compound	space group	functional	formation energy from the elements [eV/atom]
CsZrF5	P4/mmm	r²SCAN	-3.78
Mg5Au3	P63/mcm	r²SCAN	-0.54
Ti3Ni2	Pmmm	r²SCAN	-0.28
NiCrSbO6	P42nm	r²SCAN+U	-1.56
TaCrPd6	P4/mmm	r²SCAN	-0.35
CoCr3(PO4)6	P1	r²SCAN+U	-2.04
Mg2Pt3Zn2	C2/m	r²SCAN	-0.66
Hf5Re24	I-43m	r²SCAN	-0.29
Ni6AsTe2	I4mm	r²SCAN	-0.12
YSc4As5	Immm	r²SCAN	-1.62
Sc3BBi	Cmmm	r²SCAN	-0.59
AgNiSe3	C2/m	r²SCAN	-0.18
ordered Zr0.5Ti0.5Cr2	F-43m	r²SCAN	0.14
RuIr3	I4/mmm	r²SCAN	-0.04
BaMg2Bi2	Fddd	r²SCAN+rVV10	-0.70
TlCrSnS4	Pm	r²SCAN+rVV10	-0.73
Mg2Rh3Sb2	R3m	r²SCAN	-0.64
TlMoOI4	C2	r²SCAN+U+rVV10	-0.69
Cs2CuCmBr6	Fm-3m	r²SCAN+rVV10	-1.73
La6P2Se3S	C2/m	r²SCAN+rVV10	-2.21
FeNi6Zn5	Cmmm	r²SCAN	-0.21
Y2CrZnC	P4/mmm	r²SCAN	-0.34
C8H13ClN2O4Pd	P21/m	r²SCAN+rVV10	-0.08
LaMg2Pd	Cmcm	r²SCAN	-0.54
CsLaZn2Cl8	R-3	r²SCAN+rVV10	-2.04
Ba2UTe4	Pbam	r²SCAN+rVV10	-1.62
C12H12N2O3	P-1	r²SCAN+rVV10	-0.14
Ba2Ca3Al5Si5	P-6m2	r²SCAN	-0.46
Rh2CoSn	I4/mmm	r²SCAN	-0.27
La2Zn3GaGe4	P-4m2	r²SCAN	-0.47
Y6Sb2Te3S	C2/m	r²SCAN+rVV10	-1.65
Tb3FeAlS7	P63	r²SCAN	-1.86